Simulation summary

At the OFR2 level, rock-salt HfC in Fm-3m shows an average DOS within approximately ±0.2 eV of the Fermi level of 0.134 states/eV per atom, a free-carrier plasma energy averaged over all directions of 3.575 eV and a ⟨ρλ⟩ (orientational average) of 27.53 10⁻¹⁶ Ω m².

At the hybrid DFT (HSE06) level, ScCo3C in Pm-3m shows an average DOS within approximately ±0.2 eV of the Fermi level of 0.043 states/eV per atom.

According to DFT (PBEsol), RbLi2VO4 in I-42m (lattice fixed to that of KLi2VO4) has a calculated energy band gap of 3.6 eV.

At the optPBE-vdW level, NiCuAl in Imm2 shows a calculated energy band gap of 0.0 eV.

At the optPBE-vdW level, TeSe$_2$ in C2 (-0.8% uniaxial strain along [010]) (remark: doubtful: it relaxed to a cell whose proportions differ from the given one's by over 8%) shows a calculated energy band gap of 0.5 eV.

At the rev-vdW-DF2 level, tetragonal platinum monosulfide (-1% uniaxial strain along [100]) (remark: without LO-TO splitting) shows a highest optical phonon frequency at Γ of 463 1/cm.

At the r2SCAN+SOC level, ZrFe$_2$Ga in Fm$\bar{3}$m (on the lattice of TiFe2Ga) (remark: doubtful: a control may not isolate what it is meant to, or may not be quite as described) shows a net magnetization of 0.2 μB per atom.

According to DFT (PBEsol), PtIr$_2$Cu in P4/mmm has a volume of 14 A^3/atom.

At the DFT (r2SCAN) level, Sc$_4$GeO$_8$ in C2/m shows an average nearest-neighbor distance around Sc (CN = 4) of 2.052 angstrom.

At the DFT (PBEsol) level, La2PdIrIn4 in Amm2 shows an enthalpy of formation of -0.6 eV per atom.

According to DFT (PBEsol), NbZrCu$_2$ in P4mm has a volume of 16 A^3/atom.

At the r2SCAN+D4 level, N$_2$H$_8$AtCl in F$\bar{4}$3m shows a volume of 12 A^3/atom.

At the hybrid DFT (HSE06) level, InAl4SbAs4 in R3m shows a calculated energy band gap of 1.3 eV.

According to N12, In$_5$As$_3$SO$_2$ in Pmm2 has an enthalpy of formation of -0.5 eV per atom.

According to HSEsol, BaSrBiTaO$_6$ in Cm (remark: doubtful: it includes the strain energy of another functional's geometry) has an energy relative to the composition-weighted average of Ba$_2$BiTaO$_6$ and Sr$_2$BiTaO$_6$ in their C2/m forms of 4.689 meV atom⁻¹.

At the DFT (r2SCAN) level, Si$_2$GeSn in R3m (+2.4% biaxial strain in the (0001) plane) shows a volume of 25 A^3/atom.

According to AM05, IrIn2 in P4/mmm has an enthalpy of formation of -0.1 eV per atom.

At the SCAN+rVV10 level, SnBiTe3 in R-3 shows an enthalpy of formation of -0.1 eV per atom.

At the DFT (r2SCAN) level, CuNiSb in F$\bar{4}$3m shows an intrinsic resistivity at 300 K of 7 μΩ cm.

According to DFT (PBEsol), Hg$_2$SnGeAs$_4$ in I$\bar{4}$2m has a bulk modulus K of 58 GPa.

At the DFT (PBEsol) level, rock-salt BaO in Fm-3m (+0.8% uniaxial strain along [001]) shows a lowest zone-centre optic mode frequency (negative when imaginary) of 37.38 1/cm.

At the hybrid DFT (HSE06) level, AlB3N2As2 in Cmm2 shows an enthalpy of formation of 0.0 eV per atom.

According to DFT (PBEsol), TaRuFe4 in F-43m (remark: doubtful) has a net magnetization of 1.0 μB per atom.

At the hybrid DFT (HSE06) level, Au$_2$CdSiSe$_2$Te$_2$ in C2 shows a calculated energy band gap of 1.4 eV.

At the optB88-vdW level, HfSn$_2$Te$_6$ in P$\bar{3}$m1 (remark: without LO-TO splitting) shows a highest optical phonon frequency at Γ of 161 1/cm.

According to rev-vdW-DF2, MoWO$_6$ in P4/n has a calculated energy band gap of 0.8 eV.

According to DFT (PBEsol), HfSeH$_2$ in R3m has a m$_e$* of 0.29 m₀.

According to DFT (PBEsol), ZrNb2C2 in R-3m (on the lattice of TaNb2C2) has a (ρλ)_c of 27.46 10⁻¹⁶ Ω m².

As measured, CuCN (phase not stated) has a formation enthalpy of 96.2 kJ/mol (298 K). At the HSE06+D3(BJ) level, cuprous cyanide in P6mm (remark: doubtful: it includes the strain energy of another functional's geometry) shows an enthalpy of formation of 0.4 eV per atom.

At the PET-OMat-S+D3(BJ) (machine-learned potential) level, antimony monohydride in Ama2 shows a volume of 19 A^3/atom.

According to DFT (r2SCAN), Mg$_2$HgZn$_2$Se$_5$ in R3m has a lowest zone-centre optic mode frequency (negative when imaginary) of 20.78 1/cm.

At the LDA+U level, Ca$_2$MgO$_3$ in P$\bar{3}$m1 shows a volume of 12 A^3/atom.